First-principles data

amorphous InGaZnO4, O atom (bonded to 2 In and 1 Ga; 3.17 Å from the defect) at interstitial H (charge +1; as a hydroxyl; nearest metals Zn at 2.5 Å, Ga at 2.5 Å, In at 2.6 Å, In at 3.4 Å and In at 3.4 Å) by HSE06 on r2SCAN geometries (remark: such values missed their lab check; a learned potential made the glass) => ¹⁷O quadrupolar coupling constant C_Q 6.06 MHz